4H-SiC, pair made of an Al-on-Si substitution and a native C interstitial, 4H, q = +1, Cs symmetry by HSE06 at r2SCAN's lattice → bond length C-C (at the defect) 1.245 Å